Computed values

## CrP2 (Pnnm)
r2SCAN+rVV10 results
volume per atom: 15.0 A^3/atom

## V2FePt3 (P4/nmm)
r²SCAN results
volume per atom: 14.2 A^3/atom